DFT results

Ag3 Mn1 S8 Sc3 (R-3m), (01-12) facet, top layer AgMnScS3 (out of AgMnScS4), then S, from the bulk band edges | r2SCAN | ionization energy: 5.45 eV
Ca2 O6 Pt1 Rh1 (C2/m), (001) facet, top layer O, then Pt, from the bulk band edges | r2SCAN | ionization energy: 6.06 eV
C5H10N7NaO2 (P-1), (010) facet, top layer H, then O, from the bulk band edges | HSE06 | ionization energy: 7.55 eV
Ca2 O4 Zr1 (Pbam), (010) facet, top layer O, then Ca, from the bulk band edges | HSE06 | ionization energy: 5.75 eV
Mg2OSe (Pmmn), (100) surface, ending in Mg2OSe over Mg2OSe, from the bulk band edges | r2SCAN | ionization energy: 5.27 eV
orthorhombic disilver sulfate (Fddd), (001) facet, top layer 2 O, then Ag2S, from the bulk band edges | HSE06 | ionization energy: 7.12 eV
orthorhombic aluminium molybdate, (010) facet, top layer 4 O, then Mo and 2 Mo, from the bulk band edges | r2SCAN | ionization energy: 10.25 eV
Mg3BiSb (P3m1), (10-11) surface, ending in Mg over Sb, from the bulk band edges | HSE06 | ionization energy: 3.70 eV
C12H10N2O4SZn (C2/c), (010) surface, ending in 2 O over S, 2 O, half a plane of H, Zn, C2H2, C2N2 and C4H2, from the bulk band edges | r2SCAN+rVV10 | ionization energy: 8.67 eV
Al1 Cu1 Se1 Te1 (I2_12_12_1), (101) facet, top layer Cu, then Te, from the bulk band edges | r2SCAN | ionization energy: 5.03 eV
Au1 Ba1 Sb1 Te3 (P2_1/m), (11-1) facet, top layer Te, then Ba, from the bulk band edges | r2SCAN+rVV10 | ionization energy: 3.99 eV
Ba1 F5 Y1 (C2/c), (110) facet, top layer F, then Ba, from the bulk band edges | r2SCAN | ionization energy: 7.83 eV
Nb1 O7 Pr3 (Cmcm), (101) facet, top layer half a layer of O, then O and O, from the bulk band edges | r2SCAN (remark: 4f levels left out) | ionization energy: 6.28 eV
tellurite (tellurium(IV) oxide), (106) facet, top layer O (out of TeO), then TeO (out of TeO2), O, O (out of TeO2), Te (out of TeO) and TeO, from the bulk band edges | r2SCAN+rVV10 | ionization energy: 6.15 eV
manganese(II) chromate (MnCrO4) (Cmcm), (110) facet, top layer O, then Cr and 2 O, from the bulk band edges | HSE06 | ionization energy: 8.38 eV
Ag3 P7 Sn1 (P2_1/m), (010) facet, top layer Ag, then 2 P, from the bulk band edges | HSE06 | ionization energy: 5.28 eV